DFT results

formula & space group & theory & theoretical electronic band gap [eV] \\
\hline
3R-zirconium dichloride & R3m & rVV10 & 0.80 \\